First-principles data

HSE06 run on O6 Sc2 Ti1 Zn1 (space group R3, rhombohedral) finished: calculated minimum direct band gap = 5.198 eV